Calculated properties

monoclinic Sb$_2$SSeI$_2$ in No. 6, isolated sheet, 3 layers; TASK; hole mass (harmonic mean over directions): 1.198 m_e
tetragonal WFePt$_2$ (110) in No. 123, 5.8 Å film; r2SCAN; surface energy: 2.72 J/m²
tetragonal FePt$_2$Ni$_9$ in No. 123, Ag-for-Pt substitution, 1 in 8; r2SCAN; lattice constant a: 3.598 Å; lattice constant c: 10.73 Å; mean distance from the doped site to its 12 nearest neighbours: 2.587 Å; change in volume per atom: 0.212 %
hexagonal FeCo$_4$Pt (10-10) in No. 191, 10.4 Å film; PBEsol; net magnetic moment: 1.66 μB per atom
monoclinic RbGeF$_2$Cl in No. 11, Br-for-Cl substitution, 1 in 6; r2SCAN+D3(BJ)-ATM; calculated widest gap near the Fermi level: 4.041 eV; calculated gap between filled and empty levels: 4.041 eV
triclinic Os$_2$Sb$_2$TeS in No. 2; MS-PBEl; calculated band gap: 0.69 eV
cubic TaZn$_7$ in No. 225, Hg-for-Zn substitution (next to 12 Zn), 1 in 28; r2SCAN; substitution energy: 0.54 eV
CoNi2Cu3Al6 in Cmmm, Cd substituting for Al (8-fold site), 4.17% Cd; PBEsol; lattice constant a: 5.908 Å; lattice constant b: 17.31 Å; lattice constant c: 2.887 Å; mean distance from the doped site to its 8 nearest neighbours: 2.636 Å; change in volume per atom: 0.988 %
trigonal TiP$_2$O$_6$F$_2$ in No. 147; HSEsol; calculated smallest direct gap: 4.594 eV
PtSe$_4$, Pd-for-Pt substitution in a sheet, 1 in 4; r2SCAN; lattice constant a: 5.007 Å; lattice constant b: 7.012 Å; height between the outermost atoms: 3.832 Å; mean distance from the doped site to its 6 nearest neighbours: 2.546 Å; change in area per atom: 0.644 %
orthorhombic La$_2$CoAl$_8$ in No. 65, Hg-for-Al substitution (site 3 of 3), 1 in 24; PBEsol; substitution energy: 0.54 eV
monoclinic Si$_8$CGe$_7$ in No. 6, Al-for-Si substitution (site 3 of 8), 1 in 16; r2SCAN; density of states within about 0.4 eV of the Fermi level: 0.132 states/eV per atom
monoclinic Ge$_5$Si (110) in No. 12, 7.6 Å film, hydrogen-capped; HSE06; ionization potential: 5.16 eV
cubic YCu$_6$O$_8$Cl in No. 225, neutral Cu vacancy, 32-atom cell; vdW-DF2; density of states within about 0.4 eV of the Fermi level: 0.450 states/eV per atom
orthorhombic W$_3$Rh$_5$ in No. 38, neutral Rh vacancy (site 3 of 3), 32-atom cell, W-rich; HSE06 (remark: doubtful: it includes the strain energy of another functional's geometry); formation energy: 3.27 eV
monoclinic Y$_4$Al$_4$O$_{11}$ in No. 6, Ca-for-Y substitution (site 1 of 4), 1 in 8; PBEsol; largest spin moment on one atom: 0.022 μB
Fe6Co2PdPtNi6 in Fmm2; GAM (remark: doubtful: it includes the strain energy of another functional's geometry); formation energy: -0.07 eV per atom
trigonal Ba$_2$Sr$_7$ in No. 164; LDA; density of states within about 0.4 eV of the Fermi level: 1.092 states/eV per atom
tetragonal TaIrZn$_2$ (100) in No. 119, 4.2 Å film; r2SCAN (remark: doubtful); work function: 4.11 eV
Ti2MoSi2 in P4/mbm, Cr substituting for Mo, 1 in 6; HSE06; density of states within about 0.4 eV of the Fermi level: 0.324 states/eV per atom
tetragonal NiCu$_2$Zn$_3$ (110) in No. 123, 7.6 Å film; vdW-DF3-opt1; density of states within about 0.2 eV of the Fermi level: 0.432 states/eV per atom
orthorhombic Zr$_3$Ti$_3$Au$_2$ in No. 25, neutral Zr vacancy (site 2 of 2), 32-atom cell, from the pure elements; r2SCAN; formation energy: 1.85 eV
orthorhombic MgZn$_2$CdO$_4$ in No. 47; HSE06 (remark: doubtful: it includes the strain energy of another functional's geometry); energy of mixing from MgCd3O4 and MgZn3O4 in the Pmmm structure: 34.67 meV/atom
orthorhombic AuAg$_{14}$Zn in No. 38, neutral Zn-on-Ag antisite defect (site 1 of 7), 32-atom cell, from the pure elements; r2SCAN; formation energy: -0.04 eV